Task: estimate the transition-state theory on ωB97M-V//r²SCAN+rVV10 result for the reaction OH* + PhPO3H2 → C6H6O3P* + H2O (PhPO3H2 = phenylphosphonic acid) on methyl-terminated amorphous SiO2 with residual OH (2.8 Si-CH3 and 1.4 OH per nm²), a model of SiOCH (supercell area 1.45 nm², p_gas = 10 Pa) (remark: not checked against measurements; one patch of a glass that a learned potential made; the slab may have a lower form).
Answer: Arrhenius activation energy of desorption of the gaseous product (250 °C) 0.35 eV and log10 of the rate constant of desorption of the gaseous product in s⁻¹ (250 °C) 11.7

Q: What does transition-state theory on r²SCAN+rVV10 give for the reaction O-H* + MoO2Cl2 → O-MoO2Cl* + HCl at a full inhibitor layer of 3-hexyne (bound by hexyne + H* → C6H11*; 2.5 per nm²), less one molecule per cell, on amorphous HfO2 with 6.7×10¹⁴ OH/cm² (supercell area 1.19 nm², p_gas = 10 Pa) (remark: not checked against measurements; one patch of a glass that a learned potential made; with estimated vibrations)?
A: The Arrhenius activation energy of desorption of the gaseous product (400 °C) is 0.48 eV, the log10 of the prefactor of desorption of the gaseous product in s⁻¹ (400 °C) is 15.7 and the log10 of the rate constant of desorption of the gaseous product in s⁻¹ (400 °C) is 12.1.